First-principles data

Compound & Case & Theory & Remark & Energy relative to the wurtzite phase [meV per formula unit] \\
\hline
rock salt AlN with Mg on 33.3% of the cation sites and V on 16.7% of the cation sites & stress-free, one quasi-random Al24Mg16V8N48 cell & DFT-LDA & the same calculation in r2SCAN+rVV10 missed its lab check & -39.9 \\
halite-type Al$_{0.83}$Sc$_{0.17}$N with lutetium replacing 16.7% of the host cations & zero stress, one Al$_{32}$Sc$_8$Lu$_8$N$_{48}$ special quasirandom structure (SQS) & DFT (r2SCAN) & the same calculation in r2SCAN+rVV10 missed its lab check & 214.0 \\
rock-salt phase of Al$_{0.67}$Sc$_{0.33}$N containing 6.25 at.% Ca (cation basis) with a compensating N-site vacancy fraction of 2.08% & zero stress, one Al$_{29}$Sc$_{16}$Ca$_3$N$_{47}$ special quasirandom structure (SQS) & DFT (r2SCAN) & the same calculation in r2SCAN+rVV10 missed its lab check & 140.1 \\
rock salt Ga0.75Sc0.25N with Y on 12.5% of the cation sites & stress-free, one quasi-random Ga30Sc12Y6N48 cell & DFT (PBEsol) & the same calculation in r2SCAN+rVV10 missed its lab check & 321.6 \\
layered hexagonal (held flat) AlN with Gd on 16.7% of the cation sites & stress-free, one quasi-random Al40Gd8N48 cell & DFT (r2SCAN) & not checked against measurements & 274.0 \\
rock-salt AlN co-doped with 4.17 at.% Sr and 4.17 at.% Sn (cation basis) & zero stress, one Al$_{44}$Sr$_2$Sn$_2$N$_{48}$ special quasirandom structure (SQS) & HSE06 on r2SCAN+rVV10 geometries & the same calculation in r2SCAN+rVV10 missed its lab check & 399.6 \\
Zr-doped layered hexagonal Al$_{0.75}$Sc$_{0.25}$N with charge-compensating cation vacancies (Zr on 6.25%, vacancies on 2.08% of cation sites), layers held flat & zero stress, one Al$_{32}$Sc$_{12}$Zr$_3$N$_{48}$ special quasirandom structure (SQS) & HSE06 on r2SCAN+rVV10 geometries & not checked against measurements & 81.7 \\
Li-Ga codoped zincblende ZnO with 4.17% and 4.17% of the cations replaced, respectively & zero stress, one Zn$_{44}$Li$_2$Ga$_2$O$_{48}$ special quasirandom structure (SQS) & HSE06 on r2SCAN+rVV10 geometries & not checked against measurements & 30.9 \\
Hf-substituted GaN in the zinc blende structure, 12.5% of cation sites, charge-balanced by empty cation sites (4.17% of cation sites) & zero stress, one Ga$_{40}$Hf$_6$N$_{48}$ special quasirandom structure (SQS) & HSE06 on r2SCAN+rVV10 geometries & not checked against measurements & 53.0 \\
halite-type AlN with erbium replacing 25% of the host cations & zero stress, one Al$_{36}$Er$_{12}$N$_{48}$ special quasirandom structure (SQS) & r2SCAN+rVV10 & this method missed its lab check & 339.7 \\
zinc blende GaN with Sc on 41.7% of the cation sites & stress-free, one quasi-random Ga28Sc20N48 cell & r2SCAN+rVV10 & not checked against measurements & 73.0 \\
layered hexagonal (held flat) Al0.67Sc0.33N with Lu on 4.17% of the cation sites & stress-free, one quasi-random Al30Sc16Lu2N48 cell & DFT-LDA & not checked against measurements & 34.1 \\
cubic zinc-blende Al$_{0.67}$Sc$_{0.33}$N with 16.7% of the cations substituted by Ga & zero stress, one Al$_{24}$Sc$_{16}$Ga$_8$N$_{48}$ special quasirandom structure (SQS) & HSE06 on r2SCAN+rVV10 geometries & not checked against measurements & 96.7 \\
cubic zinc-blende Ga$_{0.75}$Sc$_{0.25}$N with 8.33% of the cations substituted by In & zero stress, one Ga$_{32}$Sc$_{12}$In$_4$N$_{48}$ special quasirandom structure (SQS) & r2SCAN+rVV10 & not checked against measurements & 53.2 \\
cubic zinc-blende Al$_{0.83}$Sc$_{0.17}$N with 8.33% of the cations substituted by Ga & zero stress, one Al$_{36}$Sc$_8$Ga$_4$N$_{48}$ special quasirandom structure (SQS) & DFT (r2SCAN) & not checked against measurements & 69.0 \\
Ti-substituted GaN in the zinc blende structure, 18.8% of cation sites, charge-balanced by empty cation sites (6.25% of cation sites) & zero stress, one Ga$_{36}$Ti$_9$N$_{48}$ special quasirandom structure (SQS) & DFT (PBEsol) & not checked against measurements & 27.9 \\